Crystal  System  Functional  Remark  Log10 of the equilibrium fractional coverage by the intact molecule, ignoring reactions (250 °C)
Cu2O(100) surface bearing 5.6 bridging OH groups per nm², representing the native oxide of copper  H2 adsorbed on a full inhibitor layer of acetic acid (bound by AcOH + OH* → C2H3O2* + H2O; 5.6 per nm²), 1.43 nm² supercell, gas pressure 10 Pa  transition-state theory on r²SCAN+rVV10  this method missed its lab check on layers' densities and losses; the reference surface relaxed to a lower form  -8.2